Simulation summary

With Boltzmann equation in r2SCAN, we obtain for sapphire (aluminum oxide) a Wigner coherence term as a fraction of the total lattice thermal conductivity at 300 K (r2SCAN, Boltzmann transport) of 1.71 %, a highest-to-lowest directional ratio of lattice thermal conductivity κl at 300 K obtained by solving the BTE with r2SCAN force constants of 1.10, a lowest directional κL at 300 K (r2SCAN, phonon BTE) of 34.64 W/m-K, a mean phonon Γ/ω at 300 K (r2SCAN BTE) of 0.73 % and a mean κ_lat at T = 300 K obtained by solving the phonon Boltzmann equation with r2SCAN force constants of 35.81 W/m-K. In the lab, Al2O3 (R-3c) shows a thermal conductivity of 40 W/(m K) (corundum).